Within binary-encounter-Bethe (BEB) theory on Hartree-Fock orbitals with an ωB97M-V threshold, gaseous S(NEt2)2 (name: bis(diethylamido)sulfur) (remark: not checked against measurements) is found to have an electron energy at the peak of the ionization cross section of 75 eV.

Within hybrid DFT (HSE06), a Si vacancy near the interface of nitrided SiO₂ on the polar faces of 4H-SiC (3.8 Å into the 4H-SiC from interface 2, the C face, (000-1), of 4H-SiC against nitrided SiO2, at a site bonded to 4 C) (remark: one site in one model; one charge is only metastable; this method missed its lab check) is found to have a transition level above valence band of 4H-SiC (-3/-4) of 3.42 eV, a transition level below conduction band of 4H-SiC (-3/-4) of -0.29 eV, a transition level above valence band of amorphous SiO2 (-3/-4) of 5.74 eV and a transition level below conduction band of amorphous SiO2 (-3/-4) of 1.74 eV.

An O atom (neighbours Ga at 1.87 Å (which has 5 O), Ga at 1.90 Å (4 O), Ga at 1.93 Å (5 O)) in amorphous-phase Ga₂O₃ (sample 8, generated by quenching, no defect introduced, smeared by 1 eV, energy axis anchored to the peak position measured for ZnO) was studied in r2SCAN with a full core hole (remark: such values missed their lab check; a learned potential made the glass), where its onset of the O K-edge absorption (where the cross-section reaches 0.25 Mb) equals 532.74 eV, its centroid of the O K-edge absorption (over 528 to 548 eV) equals 538.95 eV, its peak energy of the O K-edge absorption (1st of 5 peaks) equals 534.6 eV, its peak energy of the O K-edge absorption (2nd of 5 peaks) equals 538.7 eV, its peak energy of the O K-edge absorption (3rd of 5 peaks) equals 540.8 eV and its peak energy of the O K-edge absorption (4th of 5 peaks) equals 542.7 eV.

acetic acid adsorbed on bare Ge(111), with adatoms and rest atoms (2×2) (coverage 0.60 per nm², intact) was studied in ωB97M-V//r2SCAN+rVV10 (remark: the same calculation in r2SCAN+rVV10 missed its lab check; at best metastable, as a reacted form is lower in r2SCAN+rVV10), where its adsorption energy (negative if bound) equals -0.55 eV.

Within r2SCAN+rVV10//rev-vdW-DF2, the elementary step cyclo[CCCH₂CH₂CH(O)CCH₂CH]* → cyclo[CCCH₂CH₂CH(O)CCHCH]* + H* on the Ir(100) surface (remark: not checked against measurements) is found to have a reaction energy (each species adsorbed separately) of -0.24 eV.

Within hybrid DFT (HSE06), erbium on the antimony site in rhombohedral Sb₂Te₃ (chemical potentials referenced to the elemental phases) (remark: an unsure finite-size correction; the guest's 4f shell is frozen; not checked against measurements) is found to have a formation energy with Fermi level in mid gap of -3.60 eV, a most stable charge with Fermi level in mid gap of 0.00 e and a formation energy with Fermi level at valence band top (charge 0) of -3.60 eV.

Within DFT (r2SCAN), a nitrogen–vacancy defect pair (N_P–V_P) in zinc blende GaP (charge -1, C1 symmetry, local vibrational mode: the highest of 3) is found to have a harmonic wavenumber of 501 cm-1, a harmonic wavenumber (64-site cell, one k-point) of 506 cm-1 and a harmonic wavenumber (¹⁵N in place of ¹⁴N at the defect's N) of 485 cm-1.

Anti-site disordering in Sc₂Al (space group P6₃/mmc, hexagonal) (S_LRO = 0.76, versus 1 for the ordered crystal and 0 for random site occupancy, static ions, orientational average) was studied in r2SCAN + Kubo-Greenwood on PBEsol geometries (remark: not checked against measurements), where its residual resistivity equals 187 μΩ cm.

An F atom (in F4W; bonded to W; one of 3 alike) of the adsorbed product of the step WF5* → WF4* + F* (earlier: WF6 dissociates at its bond to F) on clean wz-ZnO(101̄0) surface (at a coverage of 0.75/nm²) was studied in r2SCAN on r2SCAN+rVV10 geometries (remark: the product may have lower forms), where its Bader charge of F (ground state) equals -0.64 e and its range of the initial-state F 1s shifts over the like atoms (highest less lowest) equals 0.25 eV.

One H2 molecule in vitreous Y₂O₃ (lowest-energy interstitial site of one cell, centre 1.78 Å from the nearest pristine host atom, shortest contact with the host H···O 1.99 Å) was studied in rev-vdW-DF2 on r2SCAN+rVV10 geometries (remark: not checked against measurements; a learned potential made the glass; bonds of the glass change; for the intact gas, which may also react with the glass; counted from a lower form of the glass), where its solution energy (from the free gas, negative if bound) equals 0.07 eV.

An O atom (bonded to 3 In and 1 Zn; 2.68 Å from the defect) at an O vacancy (charge 0; the missing O was bonded to 1 In and 3 Zn; nearest metals Zn at 1.9 Å, In at 2.2 Å, Zn at 2.3 Å, Zn at 2.3 Å and In at 3.3 Å) in amorphous indium zinc oxide with an atomic In:Zn ratio of 2:1 was studied in DFT (r2SCAN) (remark: such values missed their lab check; a learned potential made the glass; includes a lasting rearrangement of the glass), where its quadrupole coupling C_Q of ¹⁷O equals 1.38 MHz and its field-gradient asymmetry η equals 0.86.

Carbon on the aluminum site in wurtzite AlN (total spin moment of 1 μB in the 0 charge state and 0 μB in the -1 charge state) was studied in HISS, where its mass-weighted displacement ΔQ between the charge states (0/-1) equals 1.87 amu^½ Å and its largest displacement of an atom between the charge states (0/-1) equals 0.35 Å.

Cl at a vacancy of W near W on Si's site in W₅Si₃ (space group I4/mcm, tetragonal) (replacing one 8h Si atom) was studied in RPBE + defect scattering theory (remark: not checked against measurements; spin-orbit coupling would change it), where its residual resistivity in the dilute limit (averaged over directions) equals 85.8 μΩ cm per at.%.

H_i in a-In-Zn-O (In:Zn = 1:5) (avg. over sites) was studied in HSE06 + transition-state theory with r2SCAN prefactors (remark: a learned potential made the glass; not checked against measurements; only 8 of 24 sites gave a value; a larger cell would probably lower r2SCAN's barrier at most sites), where its log10 of the lowest-barrier hop's rate per second (charge -1, from H on metal to a hydroxyl, at 100 °C) equals -0.4.

An In atom (bonded to 6 O; 2.69 Å from the defect) at interstitial H (charge -1; as a hydroxyl; nearest metals Zn at 2.6 Å, Ga at 2.7 Å, In at 2.7 Å, In at 2.7 Å and Zn at 3.1 Å) in non-crystalline In–Ga–Zn oxide with [In]:[Ga]:[Zn] = 2:1:1 was studied in DFT (r2SCAN) (remark: such values missed their lab check, which had only other elements; a learned potential made the glass; it may ionize in a larger cell; metals trap two of the electrons, and in HSE06 such forms are almost never as stable as charge +1), where its quadrupole coupling C_Q of ¹¹⁵In equals 202 MHz and its field-gradient asymmetry η equals 0.86.

Within DFT (r2SCAN), DB_As (back bonds to two Ga) near the interface between Al₂O₃ and (001)-oriented GaAs with As termination (0.7 Å into the GaAs from interface 1, the upper As-terminated (001) face of GaAs against Al2O3, total charge 0, reaction: among the atoms of As-H + H2O, a step that breaks As-H and O-H and forms As-As, Al-O and H-H) (remark: one path at one site in one model; a more direct path may be much lower; not checked against measurements) is found to have an energy of the transition state relative to the neutral passivated site alone and H2O in the gas of -0.12 eV.

A Cl atom (in Cl5Si2; bonded to Si; one of 5 alike) of the adsorbed product of the step N-H* + Si2Cl6 → N-Si(SiCl3)Cl2* + HCl (SiCl3 = trichlorosilyl) on α-cristobalite-type SiO₂(101) with a surface NH₂ concentration of 4.9 × 10¹⁸ m⁻² (at a coverage of 0.61/nm²) was studied in PBEsol ΔSCF on r2SCAN+rVV10 geometries (remark: its lab check passed, but had no case like this; one of several forms of this termination; the surface is metastable, as it has a lower form; the product may have lower forms), where its core-level Cl 2p3/2 binding energy (from the vacuum level of the adsorbate-free surface, calibrated to one measured line) equals 204.83 eV.

Within optB88-vdW//rev-vdW-DF2, the reaction 2 Co(iPr-amd)2(g) + SiCl4(g) → Co2Si(s) + 4 CH3CH(CH3)NC(CH3)NC(CH3)CH3(g) + 4 HCl(g) (iPr-amd: N,N'-diisopropylacetamidinate) (remark: this method missed its lab check, putting depositions too far uphill) is found to have an electronic reaction energy of 3.29 eV, a reaction free energy with each gas at 1 bar (200 °C) of -1.47 eV, a reaction free energy with each gas at 1 bar (300 °C) of -2.33 eV and a reaction free energy with each gas at 1 bar (400 °C) of -3.19 eV.

Within r2SCAN+rVV10//rev-vdW-DF2, the reaction MoO(acac)2(OH)* → MoO(acac)2* + OH* on Mo(111) (acac: acetylacetonate) (remark: this method puts whole depositions too far uphill; close to its periodic image, so may depend on the cell's size) is found to have a reaction energy (each species adsorbed separately) of 0.13 eV.

Within hybrid DFT (HSE06), Pb substituting for N in free-standing single-layer h-BN (remark: such sites, shapes and spins missed their lab check) is found to have a net spin moment (charge 0) of 1 μB, a distance from the Pb atom to its nearest neighbour, B (charge 0) of 2.35 Å, a Bader charge of the Pb atom (charge 0) of 0.16 e, a net spin moment (charge -1) of 0.0 μB, a distance from the Pb atom to its nearest neighbour, B (charge -1) of 2.33 Å and a Bader charge of the Pb atom (charge -1) of -0.07 e.

Within DFT (PBEsol), Mg_4 cluster on the bare buckled-dimer Si(100) surface in its p(2×2) cell (most stable cluster geometry obtained, surface reaction not included) (remark: the same calculation in r2SCAN+rVV10 missed its lab check) is found to have an energy per atom relative to the bulk metal of -0.28 eV, a binding energy per atom against free atoms (positive if bound) of 1.99 eV and an energy to split into adsorbed clusters of 2 and 2 atoms of 0.66 eV.

Within LAK on r2SCAN geometries, an In atom (bonded to 6 O; 3.51 Å from the defect) at interstitial H (charge -1; as a hydroxyl; nearest metals In at 2.5 Å, In at 2.5 Å, In at 2.6 Å, In at 2.8 Å and In at 3.2 Å) in amorphous indium gallium oxide with an atomic In:Ga ratio of 3:1 (remark: such values missed their lab check, which had only other elements; a learned potential made the glass; metals trap two of the electrons, and in HSE06 such forms are almost never as stable as charge +1; includes a lasting rearrangement of the glass; the sign means little, as η is near 1) is found to have a quadrupole coupling C_Q of ¹¹⁵In of 149 MHz.

Within rev-vdW-DF2, SiHCl* decomposition to SiCl* + H* over Co/Si-terminated CoSi(100) with 13.7 atoms/nm² of predeposited silicon (surface cell area 1.17 nm²) (remark: not checked against measurements; the surface itself rearranges) is found to have a reaction energy (each species adsorbed separately) of -0.69 eV.

Within hybrid DFT (HSE06), a nitrogen–sodium defect pair (N_O–Na_Mg) in MgO (space group Fm3̄m, cubic) (ground-state structure at each charge state q) (remark: the supercell may bias an open shell's anisotropy; not checked against measurements) is found to have a slope of the formation energy with tensile biaxial strain in the (001) plane (charge +3, Fermi level at the valence band top, minimum over orientations) of -414 meV/%, a slope of the formation energy with tensile biaxial strain in the (001) plane (charge +3, Fermi level at the valence band top, maximum over orientations) of -297 meV/%, a slope of the formation energy with tensile strain under uniaxial stress along [110] (charge +3, Fermi level at the valence band top, minimum over orientations) of -242 meV/% and a slope of the formation energy with tensile strain under uniaxial stress along [110] (charge +3, Fermi level at the valence band top, maximum over orientations) of -106 meV/%.